Computed values

rev-vdW-DF2 predicts that RuCl adsorbed on Al-terminated RuAl(100) precovered with 5.6 I per nm² (1.07 nm² cell) has a shortest interfacial Ru–Al bond, adsorbate Ru to surface Al of 2.35 Å, a shortest bond from adsorbate Ru to surface Ru of 3.10 Å, a shortest interfacial Cl–Al bond, adsorbate Cl to surface Al of 2.25 Å and a d_Ru–Cl of the adsorbed species of 2.47 Å.